Simulation summary

[r2SCAN+rVV10] Zn3Sb2 [C2/m], (31-3) surface: E_surf = 0.48 J/m²
[r2SCAN] YPd4Si2 (001) [No. 62]: E_surf = 1.31 J/m²
[r2SCAN] Lu2TiO5 [Cmcm], (100) surface: E_surf = 0.86 J/m²
[r2SCAN] MgMnB2O5 (10-2) [No. 2]: E_surf = 0.51 J/m²
[r2SCAN] YHf2B6 (10-12) [No. 191]: E_surf = 2.98 J/m²
[r2SCAN] ordered Zr0.75Ti0.25Zn (201) [No. 123]: E_surf = 2.06 J/m²
[r2SCAN] Be8Cd8Sn16AsP31 (10-1) [No. 1]: E_surf = 0.82 J/m²
[r2SCAN] CuAlTe2 [I-42d], (101) surface: E_surf = 0.43 J/m²
[r2SCAN+rVV10] Ag2HgGeTe4 (213) [No. 82] (remark: may be polar): E_surf = 0.43 J/m²
[r2SCAN+rVV10] Ni4Sb3Te5 [R3], (3-1-21) surface, no spin: E_surf = 0.70 J/m²
[r2SCAN] Ti2FeCoSb2 (01-15) [No. 160]: E_surf = 1.73 J/m²
[r2SCAN] Ba3FeTa2O9 (0001) [No. 164]: E_surf = 0.90 J/m²
[RPBE] Cd2InBi5 (010) [No. 8]: E_surf = 0.16 J/m²
[r2SCAN] stannite-type Cu2MgSnSe4 (001) (remark: may be polar): E_surf = 0.91 J/m²
[r2SCAN] Ni7Si16As [Fm-3m], (210) surface, no spin: E_surf = 0.95 J/m²
[r2SCAN] VNi (001) [No. 123], no spin: E_surf = 2.97 J/m²
[r2SCAN+rVV10] Zr2PbC [P63/mmc], (0001) surface: E_surf = 1.78 J/m²
[r2SCAN+rVV10] Cd3Ga2Te6 (21-1) [No. 5]: E_surf = 0.43 J/m²
[r2SCAN+rVV10] brannerite-type MgV2O6 (20-1) [No. 12]: E_surf = 1.07 J/m²
[r2SCAN] Ag4CdSi2S7 (001) [No. 9]: E_surf = 0.37 J/m²
[PBEsol] Ti3CuO (130) [No. 63]: E_surf = 1.91 J/m²
[r2SCAN] Sc2TaC3 (114) [No. 71]: E_surf = 1.70 J/m²
[r2SCAN] YAu4Si2 (150) [No. 65]: E_surf = 0.97 J/m²
[r2SCAN] Nb7Zn6 (11-26) [No. 166]: E_surf = 2.17 J/m²